3C-SiC:Al ([Al] = 10^19.5 cm⁻³, growth temperature 1800 °C, anion share 0.8); HSE06 defect energies in mass action; log10 p (cm^-3) 19.35; supersaturation Δμ -0.231 eV
AlSb, doped with 10^19 cm⁻³ Zn, grown at 800 °C with anion share 0.5; HSE (33% exact exchange) defect energies in mass action; log10 p (cm^-3) 19.00; log₁₀ of the solubility C_sol in cm⁻³ 20.04; supersaturation Δμ -0.464 eV